OH-terminated amorphous HfO2 (6.7 OH nm⁻²), MoO2Cl2 adsorbed on a full inhibitor layer of butanethiol (bound by BuSH + OH* → C4H9S* + H2O; 3.3 per nm²), less one molecule per cell,, A = 1.19 nm², P = 10 Pa by transition-state theory on HSE06-D3(BJ)//r2SCAN+rVV10 (remark: not checked against measurements; one patch of a glass that a learned potential made; with estimated vibrations) → log10 θ_eq of the intact molecule at 400 °C, neglecting reactions -4.0
clean W(110) surface, bis(tert-butylimido)bis(dimethylamido)molybdenum adsorbed on a full inhibitor layer of acetic acid (bound by AcOH → C2H3O2* + ½ H2; 7.4 per nm²), less one molecule per cell,, slab cell with a surface area of 1.48 nm² by rev-vdW-DF2//r2SCAN+rVV10 (remark: not checked against measurements) → molecular adsorption energy, E(surface + molecule) − E(surface) − E(molecule) -0.50 eV
p-OSG (SiCOH) with 2 CH3 per 3 Si (cell composition Si27C18O45H54), reaction Si-O + HF → Si-F + H-O of one molecule with one Si-O bond, reactant complex at a single typical site: bond length 1.63 Å, Si under attack with 3 O and 1 C neighbors, departing O with 2 Si neighbors and a bond angle of 133° by r2SCAN+rVV10 (remark: the glass is a bond-switching model) → Si–O distance (attacked atom to leaving atom) 1.65 Å, separation between the Si under attack and the incoming molecule's F 3.44 Å, d(F_molecule–H_transferred) 0.96 Å, distance d(O–H) between the leaving and transferred atoms 1.58 Å
Nb2SnC MAX phase, r2SCAN lattice parameters and atomic positions by PBEsol → mean Fermi velocity v_F 6.84 ×10⁵ m/s
N(CH3)2 adsorbed on Al-terminated Al3Ti(110) by RPBE//rev-vdW-DF2 (remark: the same calculation in rev-vdW-DF2 missed its lab check) → E_f [CH4(g)/NH3(g)/H2(g) reference] 1.78 eV
Ce-doped polar orthorhombic ZrO2 (Pca2₁) with Ce on 6.25% of cation sites, (001)-oriented film, ε = -1% (biaxial), one Zr30Ce2O64 special quasirandom structure, monodomain, x1 along the long cell axis, x3 along P referenced to fluorite by PBEsol (remark: not checked against measurements) → substrate-clamped piezoelectric constant d33,f in the out-of-plane direction -3.61 pm/V
amorphous InGaZnO4, O atom (bonded to 2 In, 1 Ga and 1 Zn; to 1 In, 1 Ga and 1 Zn without the defect; 2.84 Å from the defect) at interstitial H (charge -1; as H on metal; nearest metals Ga at 1.6 Å, Zn at 2.9 Å, Ga at 3.2 Å, In at 3.2 Å and Ga at 3.3 Å) by LAK on r2SCAN geometries (remark: such values missed their lab check; a learned potential made the glass; usually not the lowest form at this charge) → C_Q(¹⁷O) 4.33 MHz
Mo (space group Im-3m), Al-F pair (Al on Mo's site and F off-centre on a vacant Mo site), 108-site supercell by RPBE on rescaled r2SCAN geometries (remark: not checked against measurements; may include binding to the vacancy beside F; may not be converged with the k-mesh; only an order of magnitude, with no vibrational entropy) → common logarithm of the equilibrium pair formation constant at 100 °C (pairs over the product of unbound solutes, each normalised per host atom, at infinite dilution) 4.1, common logarithm of the equilibrium pair formation constant at 400 °C (pairs over the product of unbound solutes, each normalised per host atom, at infinite dilution) 2.7
single Mo atom adsorbed on Os(0001) by PBEsol (remark: the same calculation in r2SCAN+rVV10 missed its lab check on barriers) → lowest hopping diffusion barrier 0.618 eV
H-capped silicon (100)-(2×1) surface, one H on each atom of the dimers, reaction Si-H* + Ru(EtCp)(dmpd) → Si-Ru(dmpd)* + EtCpH (with further changes of bonds; Ru(EtCp)(dmpd) = (2,4-dimethylpentadienyl)(ethylcyclopentadienyl)ruthenium), A = 1.18 nm², P = 10 Pa by transition-state theory on rev-vdW-DF2//r2SCAN+rVV10 (remark: this method missed its lab check on sticking probabilities; a lower path may exist; crowded by its periodic images; other bonds change too; the saddle covers only part of the step; with estimated vibrations) → log10(r_net / s⁻¹) per site at 150 °C, competing reactions neglected -12.3, log10(r_net / s⁻¹) per site at 250 °C, competing reactions neglected -10.1, log10(r_net / s⁻¹) per site at 350 °C, competing reactions neglected -8.5, log10(r_net / s⁻¹) per site at 450 °C, competing reactions neglected -7.4
the gas-phase dissociative electron attachment e⁻ + ZnCl(NiPr2) → Zn(NiPr2) + Cl⁻ by r2SCAN-D4//ωB97X-D3(BJ) (remark: not checked against measurements) → 0 K thermochemical threshold energy 1.07 eV
gas-phase reaction VO(OEt)3 → VO(OEt)2 + OEt by a collision-limit estimate on r2SCAN-D4//PBE0-D3(BJ) (remark: not checked against measurements) → upper-limit estimate of log10(k_∞ / s⁻¹) at T = 200 °C -20.6, upper-limit estimate of log10(k_∞ / s⁻¹) at T = 300 °C -13.5, upper-limit estimate of log10(k_∞ / s⁻¹) at T = 400 °C -8.5
amorphous oxide with a metal composition of In:Ga:Zn = 2:2:1, O atom (bonded to 3 In at 2.04 to 2.14 Å), non-defective cell, melt-quench realization 8 by LAK on r2SCAN geometries (remark: such values missed their lab check; a learned potential made the glass) → C_Q(¹⁷O) 4.57 MHz
the gas-phase reaction PMe2(SMe) → PMe2 + SMe by CCSD(T)//PBE0-D3(BJ) (remark: not checked against measurements) → bond dissociation enthalpy at 298 K 275.5 kJ mol⁻¹
4H-SiC (space group P63mc, hexagonal), C-Mg pair (C_{Si}–Mg_{Si}), 4H polytype, charge 0, C1 but nearly Cs symmetry, local vibrational mode: the 2nd highest of 4 by r2SCAN (remark: the ground state's spin is unsure; may lie within the host's longitudinal optical band) → mode frequency (harmonic) 973 cm-1
gaseous IrH(acac)(NH2), acac: acetylacetonate by PW6B95-D3(BJ)//ωB97X-D3(BJ) → triplet energy relative to the singlet state 36.9 kJ mol⁻¹
anatase TiO2(101) covered with 10.3 F per nm², reaction Ti(CH3)3* + F* + CH4(g) → Ti(CH3)4* + HF(g) at a top Ti atom (originally bonded to 4 O and 2 F), A = 1.16 nm² per surface cell by RPBE//r2SCAN+rVV10 (remark: not checked against measurements; a state may be metastable) → ΔE_uptake of the ligand 1.89 eV
Si(001)-(2×1) with spectator H adatoms and a single P atom buried directly below the reaction site, reaction Cl* + H* → HCl(g) (recombinative desorption) at the two atoms of one dimer (Si-Cl and Si-H), lateral cell area of 2.36 nm² by HSE06-D3(BJ)//r2SCAN+rVV10 (remark: not checked against measurements; its electronic state is in doubt) → reaction energy ΔE_r to the isolated products 2.12 eV, pre-desorption reaction energy (to adsorbed products) 1.90 eV
α-cristobalite SiO2(101) surface with 4.9 single silanols/nm², etch step (*O)3SiBr + H2O(g) → (*O)3Si(OH) + HBr(g) (H2O replacing Br), 1.63 nm² slab model by HSE06-D3(BJ)//r2SCAN+rVV10 (remark: r2SCAN+rVV10 missed its lab check on barriers; a higher saddle may lie on the way) → reaction barrier measured from the adsorbed initial state 1.03 eV, transition-state energy minus the sum of the isolated reactant energies 0.43 eV, ΔE‡_rev (adsorbed products → TS) 0.99 eV
Ir(211): Ir(CH3C(O)CC(CH3)O)(C2H4)2* -> Ir(C2H4)2* + CH3C(O)CC(CH3)O* by optB88-vdW//rev-vdW-DF2 (remark: this method puts whole depositions too far uphill) → reaction energy at infinite separation of the adsorbed species -0.99 eV
aqueous reaction Zn(OH)(H2O)2-OGa(OH)2(H2O) + HF (Zn-O scission, cluster model of In, Ga, Zn or Sn oxide, e.g. IGZO, ITO), 3 additional explicit waters, etchant concentration 1 mol/L, via initial coordination of the entering group to the metal by B3LYP-D4/C-PCM (remark: this method missed its lab check; the metal has fewer neighbors than in many solids, so may react far more easily than its film; the metal may hold too few waters; ωB97M-V's barriers on metals are below measured ones; forms with a further bridge, which can be much lower, were left out) → Gibbs free energy increase at 25 °C between the two points that define the ωB97M-V barrier 30.5 kJ mol⁻¹
intermediate of the gas-phase reaction RuO4 + Si(NH2)3 → RuO3 + Si(O)(NH2)3, doublet, with both the old and the new bonds; second reactant: a molecular model of a K centre, which is a threefold Si with an unpaired electron; surface modeled: silicon nitride by r2SCAN-D4//ωB97X-D3(BJ) (remark: not checked against measurements) → enthalpy minus the summed enthalpies of the isolated reactants, all at 298 K -339.5 kJ mol⁻¹
dissociative electron attachment to gas-phase MnCl(CO)5 yielding Cl⁻ and Mn(CO)5 by ωB97M-V//ωB97X-D3(BJ) (remark: not checked against measurements) → 0 K thermochemical threshold energy -0.19 eV
interstitial O near the interface of amorphous Al2O3 on amorphous InGaZn4O7, 2.5 Å into the amorphous InGaZn4O7 from interface 2, bonded to 3 In at charge 0, bonded to 3 In at charge -2 by HISS (remark: one site in one model; shallow levels aren't counted; includes a wider rearrangement of the stack; the defect moves or rebonds away from this site) → q(E_F = E_VBM), a-InGaZn4O7 0.00 e, stable defect charge for the Fermi level at the bottom of the conduction band of amorphous InGaZn4O7 -2 e